DFT results

At the HSE06 hybrid DFT level, the (11-20) surface of Y3AlO6 in R-3 (ending in half a plane of O over O and 2 Y, from the bulk band edges) shows a conduction band minimum below the vacuum level of -0.15 eV.
According to HSE06 hybrid DFT, the (001) surface of ordered BeTe$_{0.75}$Se$_{0.25}$ in #115 (outermost layer half a layer of Be, subsurface Te, Be, Te, Be and Se, from the bulk band edges) has a conduction band minimum below the vacuum level of 2.84 eV.
At the HSE06 hybrid DFT level, the (01$\bar{1}$2) surface of calcium zirconate (CaZrO$_3$) in #148 (outermost layer O, subsurface O and Ca, from the bulk band edges) shows a conduction band minimum below the vacuum level of 0.03 eV.
At the HSE06 hybrid DFT level, the (01$\bar{1}$3) surface of nickel hydroxide (Ni(OH)$_2$) in #164 (outermost layer 0.5 H (out of NiH$_2$), subsurface half a layer of O, Ni$_{0.5}$H$_{0.5}$ (out of NiH$_2$), half a layer of O, half a layer of O, Ni$_{0.5}$H$_{1.5}$ (out of NiH$_2$), half a layer of O, O, NiH$_{1.5}$ (out of NiH$_2$) and O, from the bulk band edges) shows a conduction band minimum below the vacuum level of 0.17 eV.
At the HSE06 hybrid DFT level, the (11$\bar{1}$) surface of Ba$_2$LaMoO$_6$ in #12 (outermost layer O, subsurface LaMoO$_2$, from the bulk band edges) shows a conduction band minimum below the vacuum level of 2.53 eV.
At the r2SCAN+rVV10 level, the (100) surface of Hg$_3$ZrS$_2$Cl$_6$ in #14 (outermost layer Cl, subsurface Cl and Zr, from the bulk band edges) shows a conduction band minimum below the vacuum level of 5.22 eV.
According to r2SCAN+rVV10, the (31$\bar{3}$) surface of CrAsS$_4$ in #12 (outermost layer S (out of CrAsS$_4$), subsurface CrAsS$_3$ (out of CrAsS$_4$) and CrAsS$_4$, from the bulk band edges) has a conduction band minimum below the vacuum level of 5.46 eV.
According to r2SCAN+rVV10, the (001) surface of V2P4S13 in P-1 (ending in S over S, from the bulk band edges) has a conduction band minimum below the vacuum level of 5.71 eV.
According to r2SCAN meta-GGA, the (310) surface of NiAlCr$_4$S$_8$ in #216 (outermost layer NiCrS$_2$ (out of NiAlCr$_2$S$_4$), subsurface half a layer of Cr$_2$S$_4$, AlCrS$_2$ (out of NiAlCr$_2$S$_4$) and Cr$_2$S$_4$, from the bulk band edges) has a conduction band minimum below the vacuum level of 4.62 eV.
According to HSE06 hybrid DFT, the (001) surface of BaSrSi in #62 (outermost layer Ba, subsurface Si, from the bulk band edges) has a conduction band minimum below the vacuum level of 1.70 eV.
According to r2SCAN+rVV10, the (100) surface of BaAg$_2$SnSe$_2$S$_2$ in #5 (outermost layer Ag, subsurface SeS, from the bulk band edges) has a conduction band minimum below the vacuum level of 4.11 eV.
According to r2SCAN meta-GGA, the (11-2) surface of Ca4ZrTi3Si4O20 in P-1 (ending in 4 O over 4 O and Ca4ZrTi3Si4O4, from the bulk band edges) has a conduction band minimum below the vacuum level of 3.81 eV.
At the HSE06 hybrid DFT level, the (110) surface of AuPS$_4$ in #2 (outermost layer S, subsurface S and S, from the bulk band edges) shows a conduction band minimum below the vacuum level of 4.56 eV.
According to r2SCAN meta-GGA, the (100) surface of cubic ZnIn2S4 in Fd-3m (ending in half a plane of Zn over In2S4, from the bulk band edges) has a conduction band minimum below the vacuum level of 4.53 eV.
According to HSE06 hybrid DFT, the (100) surface of Sr2PtIrO6 in C2/m (ending in Sr over O, from the bulk band edges) has a conduction band minimum below the vacuum level of 1.31 eV.
At the r2SCAN+rVV10 level, the (110) surface of ZnSnSbAs in #9 (outermost layer half a layer of Sb, subsurface Zn, from the bulk band edges) shows a conduction band minimum below the vacuum level of 4.29 eV.
According to HSE06 hybrid DFT, the (100) surface of Sr2Co(PO4)2 in P21/c (ending in O over Sr, from the bulk band edges) has a conduction band minimum below the vacuum level of 1.11 eV.
According to r2SCAN meta-GGA, the (010) surface of GdP5 in P21/m (ending in P over P, P and P, from the bulk band edges) has a conduction band minimum below the vacuum level of 5.03 eV.
At the r2SCAN meta-GGA level, the (001) surface of Aurivillius-phase barium bismuth tantalate in #139 (outermost layer BaO, subsurface 2 O, from the bulk band edges) shows a conduction band minimum below the vacuum level of 0.65 eV.
According to r2SCAN meta-GGA, the (101) surface of Mg$_2$CdZnS$_4$ in #121 (outermost layer half a layer of S, subsurface Cd, from the bulk band edges) has a conduction band minimum below the vacuum level of 3.18 eV.
According to HSE06 hybrid DFT, the (100) surface of CaLa$_2$O$_4$ in #62 (outermost layer half a layer of Ca, subsurface O, from the bulk band edges) has a conduction band minimum below the vacuum level of 0.27 eV.
At the r2SCAN+rVV10 level, the (010) surface of ordered Mg$_{0.5}$Zn$_{0.5}$Se in #31 (outermost layer MgSe, subsurface MgSe, from the bulk band edges) shows a conduction band minimum below the vacuum level of 3.69 eV.
At the HSE06 hybrid DFT level, the (001) surface of Sr$_2$MnTeO$_6$ in #87 (outermost layer half a layer of Sr, subsurface O, from the bulk band edges) shows a conduction band minimum below the vacuum level of 1.12 eV.
At the HSE06 hybrid DFT level, the (11$\bar{2}$0) surface of CdAlSbSe in #160 (outermost layer CdAlSbSe, subsurface CdAlSbSe, from the bulk band edges) shows a conduction band minimum below the vacuum level of 4.13 eV.
According to HSE06 hybrid DFT, the (110) surface of Al$_{10}$Ge$_2$O$_{19}$ in #36 (outermost layer AlO$_2$, subsurface AlO, AlO$_2$ and AlO$_2$, from the bulk band edges) has a conduction band minimum below the vacuum level of 3.62 eV.
At the HSE06 hybrid DFT level, the (101) surface of strontium stannate (SrSnO$_3$) in #74 (outermost layer O, subsurface Sn$_2$O$_2$, from the bulk band edges) shows a conduction band minimum below the vacuum level of 3.19 eV.
According to HSE06 hybrid DFT, the (001) surface of BaCu(PO$_4$)F in #19 (outermost layer BaO, subsurface O, from the bulk band edges) has a conduction band minimum below the vacuum level of 2.13 eV.
At the HSE06 hybrid DFT level, the (001) surface of Cs3HgCl5 in Pnma (ending in Cl over Cl and 2 Cs, from the bulk band edges) shows a conduction band minimum below the vacuum level of 3.43 eV.
According to HSE06 hybrid DFT, the (001) surface of CaBi$_2$O$_4$ in #12 (outermost layer O, subsurface Bi, from the bulk band edges) has a conduction band minimum below the vacuum level of 3.36 eV.
According to r2SCAN meta-GGA, the (010) surface of wolframite-type scandium niobate in #13 (outermost layer 2 O, subsurface Sc, from the bulk band edges) has a conduction band minimum below the vacuum level of 3.31 eV.
According to HSE06 hybrid DFT, the (001) surface of ordered ZnSe$_{0.2}$S$_{0.8}$ in #119 (outermost layer half a layer of Zn, subsurface S, Zn and Se, from the bulk band edges) has a conduction band minimum below the vacuum level of 3.06 eV.
At the r2SCAN meta-GGA level, the (001) surface of Cu$_2$InAlS$_4$ in #121 (outermost layer half a layer of Cu, subsurface 2 S, from the bulk band edges) shows a conduction band minimum below the vacuum level of 4.00 eV.